First-principles data

r²SCAN+rVV10 gives cubic InAs(100) on top of tetragonal CdSnAs2(100), coincidence cell 3 an interface dipole barrier of 0.24 eV.

r²SCAN+rVV10 predicts that tetragonal TaAs(001) on top of tetragonal CaO2(001) has a potential step due to the interface dipole of -1.20 eV.

r²SCAN+rVV10 predicts that monoclinic Ni3Sn4(001) on top of cubic ZnGa2O4(100) has a potential step due to the interface dipole of -1.04 eV.

r²SCAN+rVV10 gives monoclinic Ni3Sn4(100) on top of orthorhombic GeAsSe(001) a potential step due to the interface dipole of -0.28 eV.

r²SCAN+rVV10 predicts that Bi2Se3 on HfNBr has an interface dipole barrier of 0.088 eV.

r²SCAN+rVV10 gives Fm-3m CaTe(100) on Cc Ga2S3(010) a potential step due to the interface dipole of -0.68 eV.

r²SCAN+rVV10 predicts that rhombohedral Sb2TeSe2(0001) on top of rhombohedral SmSI(0001) has a potential step due to the interface dipole of -0.09 eV.

r²SCAN+rVV10 gives hexagonal Ru(10-11) on top of hexagonal SrTa4O11(10-12) a potential step due to the interface dipole of 0.65 eV.

r²SCAN+rVV10 predicts that orthorhombic Pd3S(001) on top of tetragonal HfO2(100) has a potential step due to the interface dipole of 1.52 eV.

r²SCAN+rVV10 predicts that hexagonal TaB2(0001) on top of HfO2(010) (Pbca) has a potential step due to the interface dipole of 0.46 eV.

r²SCAN+rVV10 predicts that Fd-3m C(100) on P213 ZrOS(100) has a potential step due to the interface dipole of 0.73 eV.

r²SCAN+rVV10 gives cubic BaO(100) on top of orthorhombic antiperovskite Ba3GeO(010) a potential step due to the interface dipole of -0.63 eV.

r²SCAN+rVV10 gives I41md NbP(001) on P63/mmc BaAgSb(10-10) a potential step due to the interface dipole of 0.89 eV.

r²SCAN+rVV10 predicts that pyroxene-type BiGaO3(100) on top of cubic C(100) has a potential step due to the interface dipole of -1.52 eV.

r²SCAN+rVV10 gives tetragonal BaTiO3(100) on top of tetragonal BaMoO4(001) a potential step due to the interface dipole of 0.71 eV.

r²SCAN+rVV10 predicts that cubic SiGe(110) on top of tetragonal ZnSnP2(110) has an interface dipole barrier of 0.10 eV.

r²SCAN+rVV10 gives monoclinic Ni3Sn4(100) on top of tetragonal AgTcO4(101) a potential step due to the interface dipole of -0.57 eV.

r²SCAN+rVV10 gives the 2D heterostructure SnSe2/HfSe3 an interface dipole barrier of 0.106 eV.

r²SCAN+rVV10 gives cubic GaSb(100) on top of tetragonal AlInAs2(001) [zincblende (100)], coincidence cell 4 an interface dipole barrier of -0.21 eV.

r²SCAN+rVV10 gives the 2D heterostructure GaS/BiBrTe an interface dipole barrier of -0.018 eV.

r²SCAN+rVV10 predicts that P-4m2 Si3Ge(112) [diamond structure (110)] on Fd-3m Bi2Sn2O7(110) has a potential step due to the interface dipole of 0.19 eV.

r²SCAN+rVV10 predicts that cubic CdS(110) on top of cuprite Cu2O(110) has a potential step due to the interface dipole of 0.59 eV.

r²SCAN+rVV10 gives the 2D heterostructure antimonene/BiTeI (remark: unreliable, as it has next to no gap) an interface dipole barrier of -0.013 eV.

r²SCAN+rVV10 gives Pnnm PtGe2(010) on P-43m Cu3NbSe4(100) a potential step due to the interface dipole of 0.08 eV.